[TPSS] wolframite-type InVO4 (P2/c) (remark: doubtful: it includes the strain energy of another functional's geometry): formation enthalpy = -2.0 eV atom⁻¹
[DFT (r2SCAN)] Al2NP (P3m1): min. optical phonon freq. at Γ (imag. as negative) = 160.5 cm⁻¹
[DFT (PBE)] ZrWMoC2 (R3m): computed VBM–CBM gap = 0.0 eV
[DFT (PBEsol)] BiFeTa2O8 (Cm), +2% uniaxial strain along [010], other dimensions held: mean nearest-neighbour (NN) spacing = 1.994 angstrom, distance from oxygen to the closest atom in its first coordination shell = 1.909 angstrom, largest O–ligand distance in the first coordination shell = 2.447 angstrom
[DFT (PBEsol)] cubic perovskite YAlO3 (Pm-3m): elastic constant C44 = 153.0 GPa, polycrystalline Poisson's ratio ν (Hill average) = 0.221, speed of sound (longitudinal, polycrystalline) = 8.693 km s⁻¹, polycrystalline transverse sound velocity = 5.202 km s⁻¹, Debye temperature from elastic constants = 797.1 K [lab value: YAlO3 (perovskite structure, Pnma): longitudinal speed of sound 8.12 km/s (polycrystal), transverse speed of sound 4.57 km/s (polycrystal)]
[mBJ] Na6S5O (P31m), +3.6% biaxial strain in the (0001) plane: electron effective mass = 0.43 m0
[DFT (r2SCAN)] ScIn3O6 (Cm): electron effective mass = 0.27 m0
[GFN1-xTB (tight binding)] h-BN (P63/mmc), -3% biaxial strain in the (0001) plane: electron effective mass = 0.70 m0